Calculated properties

HSE06 gives half-Heusler RhScTe a calculated E_g^dir of 0.99 eV.

AFQMC on cohesion (against r²SCAN+rVV10) predicts that ordered Na0.75Li0.25S (P-6m2, hexagonal) has an auxiliary-field quantum Monte Carlo correction to the cohesive energy of -0.04 eV/atom.

r2SCAN predicts that Zr3NbC4 (R-3m) has a volume of 12.6 A^3/atom.

r²SCAN+U predicts that Ruddlesden-Popper Mn2K3F7 has a calculated E_g^dir of 3.99 eV.